Simulation summary

* Ni13Ti3 in P-6m2, hexagonal, substitutional Fe on the Ni site (next to 8 Ni and 4 Ti), substituted fraction x = 1/39: DFT-PBEsol lattice constant a 5.004 Å, lattice constant c 8.169 Å, mean distance from the doped site to its 12 nearest neighbours 2.508 Å, change in volume per atom 0.159 %
* ZnSn2O3 in Pmmn, orthorhombic: HSE06+D3 lattice constant a 3.793 Å, lattice constant b 11.46 Å, lattice constant c 4.834 Å, density 5.545 g/cm³, mean distance to the nearest neighbour 2.058 Å, mean spacing of the layers 4.834 Å
* Au5Y in F-43m, cubic: DFT (r2SCAN) lattice constant a 7.758 Å
* RhRb2F6 in P-3m1, trigonal: DFT (r2SCAN) lattice constant a 5.914 Å, lattice constant c 4.780 Å; vs experiment: a = 5.9, c = 4.8 Å (trigonal)
* Al4CuPdSc2 in Amm2, orthorhombic: DFT (r2SCAN) lattice constant a 6.662 Å, lattice constant b 4.148 Å, lattice constant c 9.699 Å
* ZnAl5Fe8Ge2 in I4mm, tetragonal, two solute atoms far from each other: DFT (r2SCAN) lattice constant a 5.604 Å, lattice constant c 24.84 Å, shortest distance between the two Zn atoms 5.180 Å
* ZnRh5Mg2B2 in P4/mbm, tetragonal, substitutional Ag on the Mg site, substituted fraction x = 1/8: DFT (r2SCAN) lattice constant a 9.352 Å, lattice constant c 2.899 Å, mean distance from the doped site to its 15 nearest neighbours 2.855 Å, change in volume per atom 0.196 %
* ZrS3 in P21/m, monoclinic, substitutional Ag on the Zr site, 25% Ag-doped: r2SCAN+D3(BJ) lattice constant a 5.258 Å, lattice constant b 3.582 Å, lattice constant c 9.335 Å, mean distance from the doped site to its 8 nearest neighbours 2.879 Å, change in volume per atom 4.604 %
* cadmoselite (CdSe): DFT (r2SCAN) lattice constant a 4.340 Å, lattice constant c 7.078 Å; vs experiment: a = 4.3 Å (hexagonal, point group 6mm, single crystal)
* Y2Se2Te in Immm, orthorhombic: hybrid DFT (HSE06) lattice constant a 4.235 Å, lattice constant b 5.638 Å, lattice constant c 13.46 Å, density 4.788 g/cm³, mean distance to the nearest neighbour 2.890 Å, mean distance from Se to its 4 nearest neighbours 2.846 Å
* 2H-CuScO2, substitutional vanadium on the Cu site, 5.56% V-doped: DFT (r2SCAN) lattice constant a 3.219 Å, lattice constant c 11.36 Å, mean distance from the doped site to its 2 nearest neighbours 1.828 Å, change in volume per atom 0.281 %
* PdSr2TeO6 in C2/m, monoclinic: DFT (r2SCAN) lattice constant a 10.76 Å, lattice constant b 5.406 Å, lattice constant c 5.050 Å
* Mg3RhPd2Ga3 in P-62m, Sn substituting for Mg, 1 in 9: DFT (r2SCAN) lattice constant a 7.332 Å, lattice constant c 3.136 Å, mean distance from the doped site to its 13 nearest neighbours 2.940 Å, change in volume per atom 0.976 %
* Rh7Ti in Fm-3m, cubic, substitutional Zr on the Ti site, substituted fraction x = 1/4: DFT (r2SCAN) lattice constant a 7.645 Å, mean distance from the doped site to its 12 nearest neighbours 2.752 Å, change in volume per atom 1.082 %
* Co6MoNb in Pmm2, orthorhombic, substitutional W on the Mo site, substituted fraction x = 1/4: DFT (r2SCAN) lattice constant a 4.191 Å, lattice constant b 4.997 Å, lattice constant c 4.537 Å, mean distance from the doped site to its 12 nearest neighbours 2.567 Å, change in volume per atom -0.024 %
* MgSr5 in P-62m, hexagonal: DFT (r2SCAN) lattice constant a 7.150 Å, lattice constant c 6.676 Å, density 2.597 g/cm³, mean distance to the nearest neighbour 4.013 Å, shortest distance between two atoms 3.929 Å
* MgCaSrPAs in Cmc21, orthorhombic, substitutional Si on the P site, substituted fraction x = 1/6: hybrid DFT (HSE06) lattice constant a 4.346 Å, lattice constant b 16.75 Å, lattice constant c 7.200 Å, mean distance from the doped site to its 6 nearest neighbours 2.954 Å, change in volume per atom 0.746 %
* Ni3Ca2P4 in P-4m2, tetragonal: DFT (r2SCAN) lattice constant a 3.879 Å, lattice constant c 9.156 Å
* GaInS2 in P63mc, hexagonal: r2SCAN+D3(BJ) lattice constant a 3.712 Å, lattice constant c 15.97 Å
* PtYAs in P63/mmc, hexagonal: DFT (r2SCAN) lattice constant a 4.266 Å, lattice constant c 15.38 Å; vs experiment: a = 4.25, c = 15.165 Å (AlB2-derivative)
* Ir6MnTi5 in Immm, orthorhombic: DFT-PBEsol lattice constant a 4.077 Å, lattice constant b 6.950 Å, lattice constant c 12.11 Å
* Si11C in Pmm2, Bi substituting for Si (site 5 of 7), 1 in 44: DFT (r2SCAN) lattice constant a 3.749 Å, lattice constant b 11.29 Å, lattice constant c 5.256 Å, mean distance from the doped site to its 4 nearest neighbours 2.611 Å, change in volume per atom 1.556 %
* TiClI2 in Ama2, orthorhombic: r2SCAN+D3(BJ) lattice constant a 6.400 Å, lattice constant b 7.018 Å, lattice constant c 11.95 Å
* VBa3O5 in I4/mcm, tetragonal: DFT (r2SCAN) lattice constant a 7.270 Å, lattice constant c 11.88 Å
* SnHf3S4Se4 in P3m1, trigonal: r2SCAN+D3(BJ) lattice constant a 3.695 Å, lattice constant c 24.21 Å
* CuBa2O3 in Immm, orthorhombic, substitutional Mo on the Cu site, substituted fraction x = 1/5: DFT (r2SCAN) lattice constant a 3.791 Å, lattice constant b 4.340 Å, lattice constant c 12.97 Å, mean distance from the doped site to its 4 nearest neighbours 1.873 Å, change in volume per atom 4.482 %
* Zn2Hg2STe3 in Cm, monoclinic: hybrid DFT (HSE06) lattice constant a 16.21 Å, lattice constant b 4.382 Å, lattice constant c 7.554 Å, density 6.622 g/cm³, mean distance to the nearest neighbour 2.568 Å, β of the conventional cell 117.7 °
* MnIn4CuSe8 in R3m, rhombohedral: DFT-PBEsol lattice constant a 7.831 Å, lattice constant c 19.00 Å
* Ag3MgBa3 in P-1, triclinic: DFT (r2SCAN) lattice constant a 4.765 Å, lattice constant b 6.942 Å, lattice constant c 15.68 Å
* Al7P5Sb2 in Cm, monoclinic: DFT (r2SCAN) lattice constant a 6.936 Å, lattice constant b 4.004 Å, lattice constant c 23.13 Å
* NbTa3Ti4C8 in C2/m, monoclinic, substitutional P on the C site (site 2 of 4), 12.5% P-doped: DFT (r2SCAN) lattice constant a 20.85 Å, lattice constant b 3.157 Å, lattice constant c 5.502 Å, mean distance from the doped site to its 6 nearest neighbours 2.408 Å, change in volume per atom 5.758 %
* In2Ga3AlN6 in R3, C substituting for N (site 4 of 4), 1 in 12: DFT (r2SCAN) lattice constant a 5.752 Å, lattice constant c 15.91 Å, mean distance from the doped site to its 4 nearest neighbours 2.057 Å, change in volume per atom 0.885 %